Computed values

At the a collision-limit estimate on ωB97M(2)//PBE0-D3(BJ) level, the gas-phase reaction AsH2(OMe) → AsH2 + OMe (remark: not checked against measurements) shows a log₁₀ of the upper-bound high-pressure-limit rate coefficient in s⁻¹ at 200 °C of -12.8, a log₁₀ of the upper-bound high-pressure-limit rate coefficient in s⁻¹ at 300 °C of -7.4 and a log₁₀ of the upper-bound high-pressure-limit rate coefficient in s⁻¹ at 400 °C of -3.6.

According to hybrid DFT (HSE06), the Si–Zn complex (Si_Ga–Zn_Ga) in indium gallium zinc oxide (InGaZnO4) in P2/m, monoclinic (with its cations ordered, in its lowest form at each charge) (remark: the supercell may bias an open shell's anisotropy; not checked against measurements) has a CTL (+1/0) referenced to the valence band edge, cell volume changed hydrostatically by -1.5% of 0.282 eV, a CTL (+1/0) referenced to the valence band edge, cell volume changed hydrostatically by +1.5% of 0.382 eV, a (+1/0) charge transition level above the VBM at -2% biaxial strain in the (001) plane of 0.392 eV, a (+1/0) charge transition level above the VBM at +2% biaxial strain in the (001) plane of 0.251 eV, an ε(+1/0) − E_VBM under [100] uniaxial stress at -1% strain of 0.341 eV and an ε(+1/0) − E_VBM under [100] uniaxial stress at +1% strain of 0.323 eV.

According to r2SCAN+rVV10, a lone Y atom on a free-standing graphene membrane with a divacancy, 4 of its perimeter carbon atoms being replaced by O (remark: this method missed its lab check) has a maximum binding energy over all sites, relative to the free atom (positive = bound) of 4.96 eV, a ΔETS for atom permeation, referenced to the gas-phase atom of -3.21 eV, an energy of the Y atom at its global minimum site, bulk Y as reference of -0.63 eV, a ΔETS for passing through the sheet (ref. bulk Y) of 1.13 eV, an energy at the most stable site relative to an adatom on the pristine sheet of -3.21 eV and a transition-state energy of through-layer migration, adatom on the pristine layer as reference of -1.46 eV.

At the r2SCAN molecular dynamics level, the recoil ejection of Br from the surface of initially clean Si(100)-p(2×2) (asymmetric dimers) with 5.1 HBr/nm² added (kick along the outward normal to the Br atom, which has 1 Br-Si bond to the surface and is outermost, 1.18 nm² cell at 0 K, one trajectory after a recoil of 5.062 eV) shows a magnetisation integrated within the Br's atomic spheres at t = 16.19 fs of 0.00 μ_B, a magnetisation integrated within the Br's atomic spheres at t = 33.79 fs of 0.00 μ_B, a magnetisation integrated within the Br's atomic spheres at t = 53.59 fs of 0.00 μ_B, a magnetisation integrated within the Br's atomic spheres at t = 79.99 fs of 0.00 μ_B and a magnetisation integrated within the Br's atomic spheres at t = 112.99 fs of 0.41 μ_B.

At the r2SCAN molecular dynamics level, one impact of a neutral 25 eV He atom on adsorbate-free W(100) (incident along the normal, on a line that passes 0.19 Å from W 1.5 Å below the top and 0.21 Å from W 4.7 Å below the top, slab at 0 K) (remark: not checked against measurements; one trajectory, not a mean) shows a number of slab bonds that remain broken of 0.00.

According to r2SCAN+rVV10, (010)-oriented β-Ga2O3 with a hydroxylated surface (5.8 bridging and 5.8 terminal OH per nm²), treated with HF to an adsorbed density of 4.4 nm⁻² (1.37 nm² cell) has a shift of the vacuum level from the unmodified surface, relative to the potential deep in the slab of 0.10 eV.

According to DFT (r2SCAN), an O atom (bonded to 2 In and 1 Ga; 3.49 Å from the defect) at an O vacancy holding one H (charge -1; as H on metal; the missing O was bonded to 2 In and 1 Ga; nearest metals In at 1.4 Å, In at 1.9 Å, Ga at 2.2 Å, In at 3.4 Å and In at 3.4 Å) in amorphous In-Ga-O with In:Ga = 2:1 (remark: not checked against measurements; a learned potential made the glass; metals trap two of the electrons, and in HSE06 such forms are almost never as stable as charge +1; without the cell's charged background, about 0.2 eV higher per unit of positive charge; with the core hole its sign may differ) has an initial-state chemical shift of the O 1s binding energy from its mean in the defect-free film of 0.17 eV and a defect-induced initial-state shift in the O 1s binding energy of the same atom of 0.11 eV.

According to DD-PBE0 on HSE06 geometries, a Fe interstitial defect (Fe_i) in wurtzite GaN (charge +3, spin 5/2, about C3v symmetry, nucleus: Ga with 4 N at 1.88 to 2.06 Å and 1 Fe at 2.54 Å, 2.54 Å from the atom with the most spin, mean of 3 alike) has a Voronoi atomic spin population ρ of -0.003 electrons.